First-principles data

crystal; symmetry; case; theory; result
YTh₃P₈; #6; Se replacing P (Se_P) (site 7 of 8), site fraction 1/16; DFT-r2SCAN; "a-axis lattice constant 7.130 Å; b lattice parameter 3.838 Å; unit cell dimension c 9.475 Å; mean distance between the dopant and its 7 nearest neighbours 3.040 Å; lattice volume change on a per-atom basis 1.137 %"
L12 NiPt₃; #221; -; DFT-r2SCAN; a-axis lattice constant 3.851 Å